Computed values

Within a collision-limit estimate on PBE0-D3(BJ), the gas-phase reaction SiH2(NHtBu)2 → SiH(NHtBu)2 + H (remark: not checked against measurements) is found to have a common logarithm of an upper bound on the high-pressure-limit rate constant in s⁻¹ at 200 °C of -23.8, a common logarithm of an upper bound on the high-pressure-limit rate constant in s⁻¹ at 300 °C of -16.7 and a common logarithm of an upper bound on the high-pressure-limit rate constant in s⁻¹ at 400 °C of -11.7.
Within a collision-limit estimate on ωB97M(2)//PBE0-D3(BJ), the gas-phase reaction TaF4(NH2) → TaF4 + NH2 (remark: not checked against measurements) is found to have a common logarithm of an upper bound on the high-pressure-limit rate constant in s⁻¹ at 200 °C of -27.0, a common logarithm of an upper bound on the high-pressure-limit rate constant in s⁻¹ at 300 °C of -19.1 and a common logarithm of an upper bound on the high-pressure-limit rate constant in s⁻¹ at 400 °C of -13.5.
the gas-phase reaction Fe(CO)4(PF3) → Fe(CO)3(PF3) + CO was studied in a collision-limit estimate on ωB97M(2)//PBE0-D3(BJ) (remark: not checked against measurements; far from the other functionals), where its common logarithm of an upper bound on the high-pressure-limit rate constant in s⁻¹ at 200 °C equals -10.0, its common logarithm of an upper bound on the high-pressure-limit rate constant in s⁻¹ at 300 °C equals -4.9 and its common logarithm of an upper bound on the high-pressure-limit rate constant in s⁻¹ at 400 °C equals -1.4.
the gas-phase reaction SnCl3(OtBu) → SnCl2(OtBu) + Cl was studied in a collision-limit estimate on ωB97M(2)//PBE0-D3(BJ) (remark: not checked against measurements), where its common logarithm of an upper bound on the high-pressure-limit rate constant in s⁻¹ at 200 °C equals -22.2, its common logarithm of an upper bound on the high-pressure-limit rate constant in s⁻¹ at 300 °C equals -15.3 and its common logarithm of an upper bound on the high-pressure-limit rate constant in s⁻¹ at 400 °C equals -10.5.
Within a collision-limit estimate on r2SCAN-D4//PBE0-D3(BJ), the gas-phase reaction SiMeCl3 → SiMeCl2 + Cl (remark: not checked against measurements) is found to have a common logarithm of an upper bound on the high-pressure-limit rate constant in s⁻¹ at 200 °C of -32.6, a common logarithm of an upper bound on the high-pressure-limit rate constant in s⁻¹ at 300 °C of -23.8 and a common logarithm of an upper bound on the high-pressure-limit rate constant in s⁻¹ at 400 °C of -17.7.
the gas-phase reaction IrCp(CO)(PEt3) → IrCp(CO) + PEt3 was studied in a collision-limit estimate on CCSD(T)//PBE0-D3(BJ) (remark: not checked against measurements; a ground state's spin is unsure), where its common logarithm of an upper bound on the high-pressure-limit rate constant in s⁻¹ at 200 °C equals -15.1, its common logarithm of an upper bound on the high-pressure-limit rate constant in s⁻¹ at 300 °C equals -8.8 and its common logarithm of an upper bound on the high-pressure-limit rate constant in s⁻¹ at 400 °C equals -4.5.
the gas-phase reaction TiEt4 → TiEt3 + Et was studied in a collision-limit estimate on PBE0-D3(BJ) (remark: not checked against measurements), where its common logarithm of an upper bound on the high-pressure-limit rate constant in s⁻¹ at 200 °C equals -7.0, its common logarithm of an upper bound on the high-pressure-limit rate constant in s⁻¹ at 300 °C equals -2.4 and its common logarithm of an upper bound on the high-pressure-limit rate constant in s⁻¹ at 400 °C equals 0.8.
Within a collision-limit estimate on ωB97M(2)//PBE0-D3(BJ), the gas-phase reaction Cu(acac)(NMe3) → Cu(acac) + NMe3 (acac: acetylacetonato) (remark: not checked against measurements) is found to have a common logarithm of an upper bound on the high-pressure-limit rate constant in s⁻¹ at 200 °C of 3.2, a common logarithm of an upper bound on the high-pressure-limit rate constant in s⁻¹ at 300 °C of 5.8 and a common logarithm of an upper bound on the high-pressure-limit rate constant in s⁻¹ at 400 °C of 7.7.
Within a collision-limit estimate on ωB97M(2)//PBE0-D3(BJ), the gas-phase reaction YCp2(SiH3) → YCp2 + SiH3 (remark: not checked against measurements) is found to have a common logarithm of an upper bound on the high-pressure-limit rate constant in s⁻¹ at 200 °C of -12.4, a common logarithm of an upper bound on the high-pressure-limit rate constant in s⁻¹ at 300 °C of -7.2 and a common logarithm of an upper bound on the high-pressure-limit rate constant in s⁻¹ at 400 °C of -3.6.
Within a collision-limit estimate on CCSD(T)//PBE0-D3(BJ), the gas-phase reaction AsMe2I → AsMe2 + I (remark: not checked against measurements) is found to have a common logarithm of an upper bound on the high-pressure-limit rate constant in s⁻¹ at 200 °C of -7.8, a common logarithm of an upper bound on the high-pressure-limit rate constant in s⁻¹ at 300 °C of -3.6 and a common logarithm of an upper bound on the high-pressure-limit rate constant in s⁻¹ at 400 °C of -0.7.
Within a collision-limit estimate on CCSD(T)//PBE0-D3(BJ), the gas-phase reaction Al(NCO)3 → Al(NCO)2 + NCO (remark: not checked against measurements) is found to have a common logarithm of an upper bound on the high-pressure-limit rate constant in s⁻¹ at 200 °C of -37.8, a common logarithm of an upper bound on the high-pressure-limit rate constant in s⁻¹ at 300 °C of -27.9 and a common logarithm of an upper bound on the high-pressure-limit rate constant in s⁻¹ at 400 °C of -20.9.
the gas-phase reaction WO2(OH)2 → WO2(OH) + OH was studied in a collision-limit estimate on ωB97M-V//PBE0-D3(BJ) (remark: not checked against measurements), where its common logarithm of an upper bound on the high-pressure-limit rate constant in s⁻¹ at 200 °C equals -35.0, its common logarithm of an upper bound on the high-pressure-limit rate constant in s⁻¹ at 300 °C equals -25.7 and its common logarithm of an upper bound on the high-pressure-limit rate constant in s⁻¹ at 400 °C equals -19.1.
the gas-phase reaction HfCl3(acac) → HfCl3 + acac (acac: acetylacetonato) was studied in a collision-limit estimate on r2SCAN-D4//PBE0-D3(BJ) (remark: not checked against measurements), where its common logarithm of an upper bound on the high-pressure-limit rate constant in s⁻¹ at 200 °C equals -37.2, its common logarithm of an upper bound on the high-pressure-limit rate constant in s⁻¹ at 300 °C equals -27.2 and its common logarithm of an upper bound on the high-pressure-limit rate constant in s⁻¹ at 400 °C equals -20.2.
the gas-phase reaction NiF → Ni + F was studied in a collision-limit estimate on ωB97M(2)//PBE0-D3(BJ) (remark: not checked against measurements; a ground state's spin is unsure; the program warned about an electronic state), where its common logarithm of an upper bound on the high-pressure-limit rate constant in s⁻¹ at 200 °C equals -34.0, its common logarithm of an upper bound on the high-pressure-limit rate constant in s⁻¹ at 300 °C equals -25.4 and its common logarithm of an upper bound on the high-pressure-limit rate constant in s⁻¹ at 400 °C equals -19.3.
the gas-phase reaction TePhCl → TeCl + Ph was studied in a collision-limit estimate on ωB97M(2)//PBE0-D3(BJ) (remark: not checked against measurements; spin-orbit coupling is treated only roughly), where its common logarithm of an upper bound on the high-pressure-limit rate constant in s⁻¹ at 200 °C equals -12.0, its common logarithm of an upper bound on the high-pressure-limit rate constant in s⁻¹ at 300 °C equals -6.8 and its common logarithm of an upper bound on the high-pressure-limit rate constant in s⁻¹ at 400 °C equals -3.1.
Within a collision-limit estimate on ωB97M(2)//PBE0-D3(BJ), the gas-phase reaction MoCl5(thf) → MoCl5 + THF (thf: tetrahydrofuran) (remark: not checked against measurements) is found to have a common logarithm of an upper bound on the high-pressure-limit rate constant in s⁻¹ at 200 °C of 8.9, a common logarithm of an upper bound on the high-pressure-limit rate constant in s⁻¹ at 300 °C of 10.6 and a common logarithm of an upper bound on the high-pressure-limit rate constant in s⁻¹ at 400 °C of 11.8.
Within a collision-limit estimate on PBE0-D3(BJ), the gas-phase reaction TaF4(NEt2) → TaF3(NEt2) + F (remark: not checked against measurements) is found to have a common logarithm of an upper bound on the high-pressure-limit rate constant in s⁻¹ at 200 °C of -45.0, a common logarithm of an upper bound on the high-pressure-limit rate constant in s⁻¹ at 300 °C of -34.0 and a common logarithm of an upper bound on the high-pressure-limit rate constant in s⁻¹ at 400 °C of -26.3.
the gas-phase reaction InH2Ph → InH2 + Ph was studied in a collision-limit estimate on r2SCAN-D4//PBE0-D3(BJ) (remark: not checked against measurements), where its common logarithm of an upper bound on the high-pressure-limit rate constant in s⁻¹ at 200 °C equals -13.0, its common logarithm of an upper bound on the high-pressure-limit rate constant in s⁻¹ at 300 °C equals -7.6 and its common logarithm of an upper bound on the high-pressure-limit rate constant in s⁻¹ at 400 °C equals -3.8.
the gas-phase reaction Si(nBu)F3 → SiF3 + nBu was studied in a collision-limit estimate on CCSD(T)//PBE0-D3(BJ) (remark: not checked against measurements), where its common logarithm of an upper bound on the high-pressure-limit rate constant in s⁻¹ at 200 °C equals -25.4, its common logarithm of an upper bound on the high-pressure-limit rate constant in s⁻¹ at 300 °C equals -17.5 and its common logarithm of an upper bound on the high-pressure-limit rate constant in s⁻¹ at 400 °C equals -11.9.
the gas-phase reaction GeCl2(NHMe2) → GeCl2 + HNMe2 was studied in a collision-limit estimate on r2SCAN-D4//PBE0-D3(BJ) (remark: not checked against measurements), where its common logarithm of an upper bound on the high-pressure-limit rate constant in s⁻¹ at 200 °C equals 5.9, its common logarithm of an upper bound on the high-pressure-limit rate constant in s⁻¹ at 300 °C equals 8.1 and its common logarithm of an upper bound on the high-pressure-limit rate constant in s⁻¹ at 400 °C equals 9.6.
Within a collision-limit estimate on ωB97M(2)//PBE0-D3(BJ), the gas-phase reaction SiMe3(OMe) → SiMe2(OMe) + Me (remark: not checked against measurements) is found to have a common logarithm of an upper bound on the high-pressure-limit rate constant in s⁻¹ at 200 °C of -24.8, a common logarithm of an upper bound on the high-pressure-limit rate constant in s⁻¹ at 300 °C of -17.2 and a common logarithm of an upper bound on the high-pressure-limit rate constant in s⁻¹ at 400 °C of -11.9.
Within a collision-limit estimate on CCSD(T)//PBE0-D3(BJ), the gas-phase reaction BCl2(OSiH3) → BCl(OSiH3) + Cl (remark: not checked against measurements) is found to have a common logarithm of an upper bound on the high-pressure-limit rate constant in s⁻¹ at 200 °C of -37.2, a common logarithm of an upper bound on the high-pressure-limit rate constant in s⁻¹ at 300 °C of -27.7 and a common logarithm of an upper bound on the high-pressure-limit rate constant in s⁻¹ at 400 °C of -21.1.
Within a collision-limit estimate on PBE0-D3(BJ), the gas-phase reaction MgCp(NiPr2) → MgCp + NiPr2 (remark: not checked against measurements) is found to have a common logarithm of an upper bound on the high-pressure-limit rate constant in s⁻¹ at 200 °C of -12.4, a common logarithm of an upper bound on the high-pressure-limit rate constant in s⁻¹ at 300 °C of -6.9 and a common logarithm of an upper bound on the high-pressure-limit rate constant in s⁻¹ at 400 °C of -3.1.
Within a collision-limit estimate on PBE0-D3(BJ), the gas-phase reaction [InHMe2]2 → 2 InHMe2 (remark: not checked against measurements) is found to have a common logarithm of an upper bound on the high-pressure-limit rate constant in s⁻¹ at 200 °C of 8.3, a common logarithm of an upper bound on the high-pressure-limit rate constant in s⁻¹ at 300 °C of 10.3 and a common logarithm of an upper bound on the high-pressure-limit rate constant in s⁻¹ at 400 °C of 11.7.